Computed values

Co substituting for Pt (next to 6 Ag and 6 Pt) in Pt7Ag2 [P-31m] (1 in 21) was studied in PBEsol+DMFT, where its largest lasting moment of a d shell in the paramagnet equals 1.942 μB and its largest instantaneous moment of a d shell equals 2.065 μB.
Within SevenNet-0 (machine-learned potential), Ga substituting for Zn (3-fold site) in PrZn3P3 [P63/mmc] (1 in 18) is found to have a substitution energy of -0.24 eV.
Within HSE, a neutral missing Hf atom (v_{Hf}) (next to 2 B and 3 N) in Hf₄BN₂ [Cmcm] (42 atoms per supercell) is found to have a density of states within about 0.4 eV of the Fermi level of 0.314 states/eV per atom.
A gallium-for-technetium substitution in SrTcO3 [#12] (1-in-6 replacement) was studied in GGA-PBEsol (remark: doubtful: the cell isn't fully relaxed), where its calculated widest gap near the Fermi level equals 0.283 eV and its calculated gap between filled and empty levels equals 0.283 eV.
A neutral missing Si atom (v_{Si}) (site 1 of 10) in SnSi₁₀C [Pm] (48 atoms per supercell) was studied in SCAN+rVV10 (remark: doubtful), where its net spin moment of the cell equals 0.001 μB and its largest spin moment on one atom equals 0.000 μB.
Within rev-vdW-DF2, YSc₄In₂N₇ [C2/m] (remark: doubtful: it includes the strain energy of another functional's geometry) is found to have a formation energy of -1.47 eV per atom.
A Na dopant on a Cd site (Na_{Cd}) in Cu₂CdGeSSe₃ [P1] (1 out of 5) was studied in optB86b-vdW (remark: doubtful: it includes the strain energy of another functional's geometry), where its substitution energy equals -0.55 eV.
IrRh₂CoAl₄ [R3̄m] was studied in r²SCAN, where its volume equals 12.8 Å³ per atom.